A neutral Zn vacancy in Be3ZnO4 [I-42m] (under +0.5% of biaxial strain in the (001) plane, 32-atom cell) was studied in PBEsol, where its net magnetic moment of the simulation cell (spin only) equals 1.999 Bohr magnetons and its maximum spin magnetic moment on a single atom equals 0.394 Bohr magnetons. a (11$\bar{2}$0)-oriented hexagonal GaAs surface [P6$_3$/mmc] (7.5 Å thick layer) was studied in rSCAN, where its DOS within ~0.4 eV of E$_F$ equals 0.393 states/eV per atom. Within PBE, a neutral beryllium interstitial (Be$_{i}$) in trigonal Be$_2$YTaSi$_2$ [P$\bar{3}$m1] (supercell of 24 atoms) is found to have a DOS within ~0.4 eV of E$_F$ of 0.261 states/eV per atom. a (101)-oriented tetragonal Bi$_2$O$_2$Te surface [I4/mmm] (7.6 Å thick layer) was studied in PBE, where its electron affinity equals 3.08 eV. Within PBE, AlGa5PAs2Sb3 [Pm] is found to have a theoretical density of 4.858 g/cm³, an average nearest-neighbour interatomic distance of 2.511 Å, a unit cell dimension a of 5.921 Å, a lattice constant b of 4.206 Å, a lattice parameter c of 12.65 Å and a conventional-cell β of 90.00 degrees. orthorhombic NaH$_2$OCl [Cmcm] was studied in LDA, where its computed E$_g$ equals 4.61 eV. The (100) surface of TaAsP [C2/m] (11.9 Å film) was studied in PBEsol, where its work function Φ equals 4.75 eV. Within revPBE, a (110)-oriented tetragonal WGeSi surface [I4mm] (7.0 Å thick layer) is found to have a work function Φ of 4.45 eV. a (100)-oriented orthorhombic ordered InP$_{0.8}$As$_{0.2}$ surface [Imm2] (8.5 Å thick layer) was studied in RPBE (remark: doubtful: it includes the strain energy of another functional's geometry), where its surface energy γ equals 0.48 J/m^2. Within SevenNet-l3i5+D3(BJ) (machine-learned potential), Pb substituting for Al (site 3 of 5) in Al5P2As3 [R3m] (1 in 15) is found to have a substitution energy E$_{sub}$ of 1.78 eV. a (10$\bar{1}$0)-oriented rhombohedral TiNbC$_2$ surface [R$\bar{3}$m] (5.4 Å thick layer) was studied in PBE, where its DOS within ~0.2 eV of E$_F$ equals 0.624 states/eV per atom. An isolated sheet of orthorhombic ZrPbPBr [Pmn2$_1$] (thickness of 2 layers) was studied in PBE+D3(BJ), where its work function Φ equals 4.24 eV. An isolated sheet of orthorhombic AuAlSe$_2$ [Pmn2$_1$] (thickness of 4 layers) was studied in PBE+D3(BJ), where its E$_{vac}$ − E$_{VBM}$ equals 4.75 eV. monoclinic ordered In$_{0.5}$Ga$_{0.5}$Te [P2/m] was studied in SevenNet-l3i5 (machine-learned potential), where its enthalpy of formation equals -0.25 eV per atom. a (100)-oriented tetragonal LaCu$_2$Ge$_2$ surface [I4/mmm] (6.3 Å thick layer) was studied in PBEsol, where its surface energy γ equals 1.50 J/m^2. Within PBEsol, palladium-site cadmium (CdPd) (14-fold site) in tetragonal TiWPd$_2$Si$_4$ [P4/mmm] (1-in-8 replacement) is found to have a DOS within ~0.4 eV of E$_F$ of 0.458 states/eV per atom. a (001)-oriented cubic ScN surface (20.3 Å thick layer) was studied in LDA, where its surface energy γ equals 1.51 J/m^2. Within MS2, a (110)-oriented chalcopyrite CdGeAs$_2$ surface [I$\bar{4}$2d] (4.2 Å thick layer) is found to have a computed E$_g$ of 1.12 eV. Experiment gives bulk CdGeAs2 (chalcopyrite, I-42d) a band gap of 0.53 eV (298 K). a (010)-oriented orthorhombic ordered Hf$_{0.5}$Zr$_{0.5}$O$_2$ surface [Pmmn] (3.6 Å thick layer) was studied in SevenNet-0 (machine-learned potential), where its surface energy γ equals 0.85 J/m^2. tetragonal H$_4$Pb$_2$CuO$_4$BrCl [P4mm] was studied in PBE+U, where its V/N equals 15.8 Å³/atom. A neutral hydrogen interstitial defect (H$_{i}$) in trigonal ordered Hf$_{0.6}$Zr$_{0.4}$Se$_2$ [P$\bar{3}$m1] (supercell of 45 atoms) was studied in r²SCAN (remark: doubtful), where its net magnetic moment of the simulation cell (spin only) equals 0.329 Bohr magnetons and its maximum spin magnetic moment on a single atom equals 0.037 Bohr magnetons. A neutral N vacancy (site 8 of 8) in GaAl7N8 [Cm] (32-atom cell) was studied in HSE06, where its computed widest band gap in the vicinity of the Fermi level equals 2.765 eV and its computed electronic gap between occupied and empty levels equals 0.000 eV. Within PBE, a neutral silicon-on-cobalt antisite defect (Si$_{Co}$) (site 2 of 2) in orthorhombic TiVCo$_2$Si$_2$ [Pmn2$_1$] (supercell of 24 atoms) is found to have an avg. 1NN radial relaxation around the defect (+ outward, − inward) of 0.125 Å and a maximum host-atom displacement Δr$_{max}$ of 0.157 Å. A neutral gallium-on-arsenic antisite defect (GaAs) in orthorhombic Ga$_3$P$_2$As [Imm2] (supercell of 30 atoms) was studied in PBEsol, where its avg. 1NN radial relaxation around the defect (+ outward, − inward) equals -0.009 Å and its maximum host-atom displacement Δr$_{max}$ equals 0.112 Å. Within PBE0@PBE, a neutral lithium interstitial defect (Li$_{i}$) in calcite CaCO$_3$ [R$\bar{3}$c] (supercell of 40 atoms) (remark: doubtful) is found to have a computed widest band gap in the vicinity of the Fermi level of 3.587 eV. Within HSE06@PBE, a (11$\bar{2}$0)-oriented trigonal ordered Mg$_{0.5}$Zn$_{0.5}$S$_{0.5}$Se$_{0.5}$ surface [P3m1] (10.1 Å thick layer) is found to have a computed E$_g$^dir of 3.384 eV. Within PET-MAD-S 1.6 (machine-learned potential), trigonal Zn$_6$SeS$_2$Te$_3$ [P31m] is found to have a B$_0$ of 56 GPa. InN [F-43m] was studied in PBE, where its polycrystalline longitudinal sound velocity equals 5.338 km s⁻¹, its v$_t$ (polycrystal) equals 2.783 km s⁻¹ and its elastic-constant Debye temperature T$_D$ equals 367.0 K. Experimentally, InN (wurtzite, P63mc) has a Debye temperature of 660 K (calorimetric, calorimetry). Within LDA, rhombohedral ScGaF$_6$ [R$\bar{3}$] is found to have a shear modulus (VRH average) of 34.73 GPa, a Hill-averaged Young's modulus of 72.62 GPa, a maximum zone-centre phonon frequency ω$_{max}$ of the modelled cell of 641.4 cm-1, a Poisson's ratio (Voigt–Reuss–Hill average) of 0.045, a polycrystalline longitudinal sound velocity of 4.311 km s⁻¹ and a v$_t$ (polycrystal) of 2.975 km s⁻¹. cubic HfFe$_2$ [Fd$\bar{3}$m] was studied in PBEsol, where its DOS within ~0.4 eV of E$_F$ equals 0.828 states/eV per atom, its spin polarization ratio near the Fermi energy equals -8.06 % and its maximum spin magnetic moment on a single atom equals 1.825 Bohr magnetons. a (111)-oriented body-centered cubic W surface (3.6 Å thick layer) was studied in WC, where its work function Φ equals 4.33 eV. In the lab, the (111) surface of W (Im-3m) shows a work function of 4.3 eV (single crystal, (111) face, thermionic emission). a (100)-oriented orthorhombic BaHfTe$_3$ surface [Pnma] (4.0 Å thick layer) was studied in PBEsol, where its electron affinity equals 4.36 eV.